Cd2HgS2Se (Cmc21) by r2SCAN meta-GGA → computed band gap Eg 0.83 eV